First-principles data

Compound  Space group  System  Theory  Remark  Result
tetragonal ordered Hf0.25Zr0.75O2  I-42m  +1.5% uniaxial strain parallel to [001]  DFT (PBE)  -  effective mass of electrons 0.88 m0
ZnGaAlO4  Imma  -  hybrid DFT (HSE06)  -  calculated lowest direct band-gap energy E_dir 5.188 eV
half-Heusler YNiBi  -  under biaxial strain of +3% in the (001) plane, other dimensions fixed  r2SCAN+rVV10  -  lowest zone-center optical phonon frequency (negative if imaginary) 130.4 1/cm
orthorhombic Mo3VS8  Pmm2  -  GFN1-xTB (tight binding)  doubtful: it relaxed to a cell whose proportions differ from the given one's by over 8%  lowest zone-center optical phonon frequency (negative if imaginary) 15.84 1/cm